Compound; Space group; Functional; C46 [GPa]
MnV3O8; C2; r²SCAN+U; 0.0